Calculated properties

[LDA (VWN)] KCs2TeH (space group P4/mmm) (remark: doubtful: it includes the strain energy of another functional's geometry): energy of mixing from K3TeH and Cs3TeH in the Pm-3m structure = 34.83 meV/atom
[DFT-PBEsol] KCs5Te2H2 (space group I4/mmm) (remark: doubtful: the cell and its end members may not have kept one structure): energy of mixing from K3TeH and Cs3TeH in the Pm-3m structure = 10.08 meV/atom